PBEsol ΔSCF on r²SCAN+rVV10 geometries run on fluorinated m-ZrO₂(1̄11) at a coverage of 18.0 F atoms nm⁻², surface Zr atom (bonded to 3 O and 4 F; 2.3 Å below the surface's top heavy atom; one of 3 alike) (remark: its lab check passed, but had no case like this; the surface is metastable, as it has a lower form; its calibration, in a metal, may not carry over; less sure for a transition metal in a compound) finished: core-level Zr 3d5/2 binding energy (from the vacuum level, calibrated to one measured line) = 189.34 eV